Calculated properties

Calculations on an ultrathin sheet of VBiBr$_{6}$ (uniaxially strained by +3% along a shortest lattice vector, transverse dimensions unchanged) with PBEsol yield an ionization energy of 5.55 eV.
Calculations on BaCaNb2O6 (space group P4/mmm) (+0.75% uniaxial strain along [100]) with optB88-vdW (remark: doubtful) yield a density of states within about 0.2 eV of the Fermi level of 0.251 states/eV per atom.
With revPBE, we obtain for Pt$_{2}$PdCoGe$_{2}$Si$_{2}$ (space group I4mm, no. 107) (+1% biaxial strain parallel to (001)) a density of states within about 0.2 eV of the Fermi level of 0.236 states/eV per atom, an energy relative to the unstrained cell of 2.046 meV/atom and a mean in-plane stress, positive in tension of 2.167 GPa.
Calculations on Li2GaAlTe4 (space group I-4) with PET-MAD-S 1.6 (machine-learned potential) yield an elastic constant C44 of 20.30 GPa.
With r²SCAN, we obtain for PtRb$_{2}$C$_{2}$ (space group P$\bar{3}$m1, no. 164) a calculated band gap of 1.21 eV.
With PBEsol, we obtain for Rb2ZnPtCl6 (space group P-3m1) a volume of 25.0 Å³ per atom.
Calculations on AgCo (space group Pm$\bar{3}$m, no. 221) with LDA (remark: doubtful: it includes the strain energy of another functional's geometry) yield an energy relative to the Cmmm structure of 30.51 meV/atom.
With PET-OMAD-S (machine-learned potential), we obtain for GaNaSeTe (space group P4/mmm, no. 123) a volume of 23.6 Å³ per atom.
With PBEsol, we obtain for Nb$_{2}$C (space group Pnma, no. 62) a longest distance from C to its first shell of neighbours of 2.218 Å.
Calculations on Ca$_{4}$CI$_{4}$ (space group I4/mmm, no. 139) with PET-MAD-S 1.6+D3(BJ) (machine-learned potential) yield a lowest optical phonon at the zone centre (negative if imaginary) of 61.93 cm⁻¹.
Calculations on ZnCaO$_{2}$ (space group P$\bar{4}$m2, no. 115) with PBEsol yield a hole mass (harmonic mean over directions) of 3.138 m_e.
Calculations on SnHfS$_{4}$ (space group Cmmm, no. 65) with PBE yield a density of states within about 0.2 eV of the Fermi level of 0.085 states/eV per atom.